DFT results

Cd₅ZnS₂Se₄ (space group Cm, monoclinic), Sb at the Se position (Sb_Se) (site 3 of 4), site fraction 1/12 / r2SCAN+SOC (remark: doubtful: it includes the strain energy of another functional's geometry) / substitution energy 2.6 eV
MgV₂P₂O₁₀ (space group C2/m, monoclinic), Al at the vanadium position (Al_V), site fraction 1/6 / r2SCAN+rVV10 (remark: doubtful: it includes the strain energy of another functional's geometry) / substitution energy 0.7 eV
AuInSn (space group Cm, monoclinic), Pb at the In position (Pb_In) (site 2 of 4), site fraction 1/12 / TM / density of states within about 0.4 eV of the Fermi level 0.376 states/eV per atom
NbMoCoAl₉ (space group P312, trigonal), neutral Al vacancy (V_Al) (site 3 of 4), 36-atom host supercell / DFT (LDA) / density of states within about 0.4 eV of the Fermi level 0.639 states/eV per atom / net spin moment of the cell 0.000 μB / largest spin moment on one atom 0.000 μB
Sc₄AgZn (110) (space group P4/mmm, tetragonal), slab thickness = 9.2 Å / DFT (LDA) / density of states within about 0.2 eV of the Fermi level 1.464 states/eV per atom
HfTiSe₄ (space group Pc, monoclinic) / MS0 (remark: doubtful) / mean electron mass 1.85 electron masses
FrICl₂ (112̄0) (space group R3̄m, rhombohedral), slab thickness = 9.5 Å / SG4 / surface energy 0.0 J/m²
Heusler YAu2In (space group Fm-3m) / v2-sregTM / density of states within about 0.2 eV of the Fermi level 0.416 states/eV per atom / mean Fermi velocity 8.395 10⁵ m/s
Ba₂RuH₆ (space group Fm3̄m, cubic), neutral Ru vacancy (V_Ru), 36-atom host supercell / DFT (r2SCAN) (remark: doubtful: the result may have an error that comes from the set-up or the analysis) / largest spin moment on one atom 0.380 μB
gallium(II) sulfide (space group C2/m, monoclinic), sheet, 2-layer slab / r2SCAN+D3(BJ) (remark: doubtful) / hole mass (harmonic mean over directions) 1.701 m_e
LaYO₂ (112̄0) (space group R3̄m, rhombohedral), slab thickness = 13.4 Å / r2SCAN+D3(BJ)-ATM / surface energy 1.0 J/m²
Pd₅CuAs (space group P4/mmm, tetragonal), neutral Pd vacancy (V_Pd) (11-fold site), 28-atom host supercell / DFT (r2SCAN) / mean outward shift of the defect site's first shell of neighbours -0.048 Å / largest shift of a host atom 0.155 Å
CsGdTe₄ (100) (space group P4/nbm, tetragonal), slab thickness = 6.8 Å / PBEsol+U+SOC (remark: doubtful: it includes the strain energy of another functional's geometry) / surface energy 0.4 J/m²
RbWCl₆ (space group R3̄m, rhombohedral), Ta at the W position (Ta_W), site fraction 1/4 / hybrid DFT (HSE06) (remark: doubtful: the cells may be in different spin or electronic states, so their differences needn't come from the stated change) / density of states within about 0.4 eV of the Fermi level 0.346 states/eV per atom
NaNiAsO₄ (space group P1̄, triclinic), neutral O self-interstitial (Oᵢ), 42-atom host supercell / rMS-RPBEl / net spin moment of the cell 12 μB / largest spin moment on one atom 1.672 μB
RbAuCdS₂ (001) (space group Pcca, orthorhombic), slab thickness = 7.0 Å / vdW-DF3-opt1 / ionization potential 4.9 eV
Ti₂SiAsTe₂, neutral Si vacancy (V_Si) in a sheet, 24-atom supercell, referenced to the pure elements / DFT (PBEsol) (remark: doubtful) / defect formation energy 0.8 eV
InGa4As4Sb (space group Imm2), Te substituting for Sb, 1 in 5 / hybrid DFT (HSE06) / calculated widest gap near the Fermi level 0.575 eV / calculated gap between filled and empty levels 0.000 eV
BaSrAl2 (space group Cmcm), (110) surface, 8.8 Å film / hybrid DFT (HSE06) (remark: doubtful: it includes the strain energy of another functional's geometry) / surface energy 0.6 J/m²
MnGeCl₄ (space group C2/m, monoclinic) / rev-vdW-DF2 / largest spin moment on one atom 4.405 μB
HgAs₂ (space group I4₁22, tetragonal) / hybrid DFT (HSE06) / calculated band gap 0.0 eV
Pt₂Ni (001) (space group I4₁/amd, tetragonal), slab thickness = 11.4 Å / r2SCAN+rVV10 / calculated band gap 0.0 eV
ScInN2 (space group C2/c), neutral N interstitial, 32-atom cell / DFT (r2SCAN) / net spin moment of the cell 1 μB / largest spin moment on one atom 0.195 μB
AuGaS2 (space group Ibam) / PET-OMat-S+D3(BJ) (machine-learned potential) / shear modulus (Hill average) 16.67 GPa / Young's modulus (Hill average) 42.28 GPa / highest zone-centre vibration of the computed cell 380.4 cm⁻¹ / Poisson's ratio (Hill average) 0.268